Calculated properties

At the transition-state theory on rev-vdW-DF2//r2SCAN+rVV10 level, the etch step (*Ge)2(*GeBr)GeBr + HF(g) → (*Ge)2GeBrF + *GeHBr (HF breaking the Ge-Ge dimer bond) on dimerized Ge(100)-(2×1) with one terminal Ge-Br bond per dimer atom (supercell cross-section 1.28 nm²) (remark: r2SCAN+rVV10 missed its lab check on barriers) shows a log10 of the rate of crossing the barrier in s⁻¹ (from the gas at 1 Torr, per free site, 25 °C) of -20.7, a log10 of the rate of crossing the barrier in s⁻¹ (from the gas at 1 Torr, per free site, 250 °C) of -10.6, a log10 of the rate of crossing the barrier in s⁻¹ (from the gas at 1 Torr, per free site, 600 °C) of -5.1, a log10 of the rate constant of crossing the barrier in s⁻¹ (from the adsorbed state, 25 °C) of -14.2 and a log10 of the rate constant of crossing the barrier in s⁻¹ (from the adsorbed state, 250 °C) of -2.7.
At the transition-state theory on rev-vdW-DF2//r2SCAN+rVV10 level, the reaction O-SiH2(NEt2)* + NH3 → O-SiH(NH2)(NEt2)* + H2 (co-reactant's ligand exchange; following O-H* + SiH2(NEt2)2 → O-SiH2(NEt2)* + HNEt2; the grafted Si is bonded to one O of the surface) on α-cristobalite SiO2(101) with a single-silanol density of 4.9 nm⁻² (slab area 1.63 nm² per cell) (remark: r2SCAN+rVV10 missed its lab check on barriers; a higher saddle may lie on the way) shows a log10 of the rate of crossing the barrier in s⁻¹ (from the gas at 1 Torr, per free site, 100 °C) of -7.8, a log10 of the rate of crossing the barrier in s⁻¹ (from the gas at 1 Torr, per free site, 200 °C) of -5.8, a log10 of the rate of crossing the barrier in s⁻¹ (from the gas at 1 Torr, per free site, 300 °C) of -4.5, a log10 of the rate of crossing the barrier in s⁻¹ (from the gas at 1 Torr, per free site, 400 °C) of -3.6, a log10 of the rate constant of crossing the barrier in s⁻¹ (from the adsorbed state, 100 °C) of -5.2 and a log10 of the rate constant of crossing the barrier in s⁻¹ (from the adsorbed state, 200 °C) of -1.7.
At the transition-state theory on RPBE//r2SCAN+rVV10 level, the etch step Cl2(g) → Cl (held as an anion, near the surface but with no covalent bond to it) + Cl (on the site's own Si and its neighbour Ge), with the surface's Si-Ge parted (the first reaction of Cl2 near the Si-Ge back bond of (*Ge)2(*GeCl)SiCl; Ge in place of three of the site's Si neighbours) on dimerized Si(100)-(2×1) with one terminal Si-Cl bond per dimer atom (supercell cross-section 1.18 nm²) (remark: r2SCAN+rVV10 missed its lab check on barriers; another bond may react more easily) shows a log10 of the rate of crossing the barrier in s⁻¹ (from the gas at 1 Torr, per free site, 25 °C) of -18.9, a log10 of the rate of crossing the barrier in s⁻¹ (from the gas at 1 Torr, per free site, 250 °C) of -9.7 and a log10 of the rate of crossing the barrier in s⁻¹ (from the gas at 1 Torr, per free site, 600 °C) of -4.7.